[SevenNet-l3i5+D3(BJ) (machine-learned potential)] cubic C4H12Br4FeP [F-43m], biaxial ε_∥ = +2%, (001) plane (remark: without LO-TO splitting): highest phonon wavenumber at q = 0 (without LO–TO splitting) = 3046 cm^-1
[DFT (PBEsol)] tetragonal AlNb2W [P4/mmm] (remark: without LO-TO splitting): highest phonon wavenumber at q = 0 (without LO–TO splitting) = 309 cm^-1
[rVV10] rhombohedral Cu2I6Rh [R-3] (remark: without LO-TO splitting): highest phonon wavenumber at q = 0 (without LO–TO splitting) = 189 cm^-1
[DFT (PBEsol)] tetragonal AuPPd5 [P4/mmm] (remark: without LO-TO splitting): highest phonon wavenumber at q = 0 (without LO–TO splitting) = 338 cm^-1